ωB97M-V//r2SCAN+rVV10 predicts that the ligand transfer F* + SnCl2 → Cl* + SnFCl, which hands Cl to a top Si atom (originally bonded to 3 O and 1 F) on α-cristobalite SiO2(101) with 4.9 F atoms per nm² (1.63 nm² surface cell) (remark: not checked against measurements) has an adsorption energy before reaction (negative if bound) of -0.57 eV, a reaction energy (from the separated reactants to the separated products) of 0.75 eV, a reaction energy (from the separated reactants to the adsorbed products, before desorption) of 0.20 eV and a desorption energy of the gaseous product of 0.55 eV.
HSE06-D3(BJ)//r2SCAN+rVV10 with a ωB97M-V cluster correction predicts that the etch step (*Si)3SiI + HI(g) → (*Si)2SiI2 + *SiH (HI breaking the Si-Si back bond) on hydrogen-terminated silicon (111) with one Si-H bond per top-layer atom (1.15 nm² surface cell) (remark: not checked against measurements) has an adsorption energy before reaction (negative if bound) of -0.24 eV and a reaction energy (from the separated reactants to the product) of 0.59 eV.
rev-vdW-DF2//r2SCAN+rVV10 gives the etch step (*Ge)2(*GeH)Ge(OH) + HCl(g) → (*Ge)(*GeH)GeCl(OH) + *GeH (HCl breaking the Ge-Ge back bond) on (2×1)-reconstructed Ge(100) surface with one OH/H pair on every dimer and all OH on the same side of the row (at the Ge coordinated before reaction to one O (1.80 Å) and three Ge (2.44, 2.45, 2.52 Å), the 2.45 Å bond breaking, 1.28 nm² cell) (remark: not checked against measurements; a proton is already shared or passed in the adsorbed state) an adsorption energy before reaction (negative if bound) of -0.79 eV.